Computed values

Na3SmBr6 (R-3), interstitial Sm by hybrid DFT (HSE06) (remark: 4f levels left out) -> charge-state transition level (+2/+3) referenced to the VBM 3.02 eV, charge-state transition level (+2/+3) under the CBM 2.57 eV, charge-state transition level (+1/+2) referenced to the VBM 3.81 eV, charge-state transition level (+1/+2) under the CBM 1.78 eV, charge-state transition level (0/+1) referenced to the VBM 4.46 eV, charge-state transition level (0/+1) under the CBM 1.13 eV
BaAg2MgV2O8 (#147), Al at the Mg position by DD-RSH-CAM -> charge-state transition level (0/+1) referenced to the VBM 3.40 eV, charge-state transition level (0/+1) under the CBM 2.40 eV